Computed values

Formula  Symmetry  Functional  Formation energy from the elements [eV/atom]  measured
Sc$_{3}$AlO (scandium aluminum oxide)  Pm$\bar{3}$m  DFT-PBEsol  -1.54  -
Co3Ni2Pt  Cmmm  DFT-r2SCAN  -0.06  -
Sc$_{2}$Ge$_{2}$SeS$_{4}$  P$\bar{3}$m1  DFT-r2SCAN  -1.21  -
Mo2CuGa2Al3  P-4m2  DFT-r2SCAN  -0.29  -
Nb$_{7}$O$_{12}$F$_{9}$  R3  r2SCAN+rVV10  -3.14  -
MgMo2N3  P63/mmc  DFT-r2SCAN  -0.77  -
GaHf$_{2}$TaO$_{8}$ (gallium hafnium tantalum oxide)  I$\bar{4}$2m  DFT-PBEsol  -2.99  -
LiAg$_{2}$AuSi$_{2}$P$_{4}$  C2  DFT-r2SCAN  -0.25  -
intermetallic KNa$_{2}$Au$_{2}$  P4$_{2}$/mnm  DFT-r2SCAN  -0.28  -
magnesium aluminate spinel  -  DFT-r2SCAN  -3.25  formation enthalpy = -552.8 kcal/mol (spinel, 298 K)
In2GaAlTe4  P3m1  DFT-r2SCAN  -0.45  -
RbHf$_{2}$Zr$_{4}$As$_{3}$Te$_{6}$  C2/m  DFT-r2SCAN  -1.21  -
TiSnF$_{6}$ (titanium tin fluoride)  P1  DFT-r2SCAN  -3.20  -
ScHf$_{3}$Zr$_{2}$CuTe$_{2}$  Amm2  r2SCAN+rVV10  -0.59  -
CuMg5O6  P4/mmm  r2SCAN+U  -2.64  -
orthorhombic magnesium tin nitride  -  DFT-HSE06  -0.36  -